Computed values

When an F atom (bonded to 2 Si of the surface) of reacted NF3 (split into N (on Si) and 3 × F (on Si)) on Si(100)-(2×1) with one OH and one H coadsorbed on each dimer in a non-alternating arrangement along the row (coverage 0.85 per nm²) is calculated with HSE06 ΔSCF on r²SCAN+rVV10 geometries (remark: other products may be lower), the core-level F 1s binding energy (from the vacuum level of the adsorbate-free surface, calibrated to one measured line) is 691.74 eV. We ran r²SCAN ΔSCF on r²SCAN+rVV10 geometries on a surface F atom (bonded to N of the adsorbate; 1.5 Å above the adsorbate-free surface's top heavy atom) beside reacted NH (turned into FHN (with F from the slab, on Al)) on fluorinated (0001) surface of α-Al2O3 with a bridging F density of 15.3 nm⁻² (coverage 0.73 per nm²) (remark: its lab check passed, but had no case like this; other products may be lower) and found that its core-level F 1s binding energy (from the vacuum level of the adsorbate-free surface, calibrated to one measured line) is 692.55 eV. When an F atom (bonded to Mo, and to Hf of the surface; one of 3 alike) of intact adsorbed MoF6 on hydroxyl-covered monoclinic HfO2(-111) with OH densities of 2.3 nm⁻² (terminal) and 2.3 nm⁻² (bridging) (coverage 0.76 per nm²) is calculated with PBEsol ΔSCF on r²SCAN+rVV10 geometries (remark: its lab check passed, but had no case like this; partly dissociated, with a bond stretched by over 18%), the core-level F 1s binding energy (from the vacuum level of the adsorbate-free surface, calibrated to one measured line) is 689.99 eV. We ran HSE06 ΔSCF on r²SCAN+rVV10 geometries on an F atom (in CF2; bonded to C; one of 2 alike) of reacted CF2 (turned into CHF2O (with OH from the slab, on Si)) on OH-terminated α-cristobalite SiO2(101) bearing 4.9 single Si–OH groups per square nanometer (coverage 0.61 per nm²) (remark: its lab check passed, but had no case like this; other products may be lower) and found that its core-level F 1s binding energy (from the vacuum level of the adsorbate-free surface, calibrated to one measured line) is 692.46 eV.